Calculated properties

B occupying Si sites at the (011) twin plane in C54 TiSi2, solute coverage 0.88 nm⁻², axes a < b < c by RPBE (remark: not checked against measurements) -> E_seg at the most stable site vs. the same site type in bulk TiSi2 (negative if bound) -0.55 eV